Calculated properties

r²SCAN gives the Mg4Zn3(0001) surface (#176) (4.6 Å thick layer) (remark: doubtful) a WF of 3.95 eV.